DFT results

formula, space group, case, theory, electron effective mass [electron masses]
Sc4GaN5, "R-3m, #166", -, SCAN, 0.34
BiSb3Te6, -, "sheet, +3% biaxial strain in its plane", DFT (PBE), 0.09
Ba2ZrPbO6, "I4/m, #87", under biaxial strain of +0.8% in the (001) plane, r2SCAN meta-GGA, 0.37
HfSnSi2O8, "I-4m2, #119", -, DFT (PBEsol), 0.41